compound, theory, ΔEf [eV/atom]
elpasolite Cs2NaFeCl6, revPBE, -1.47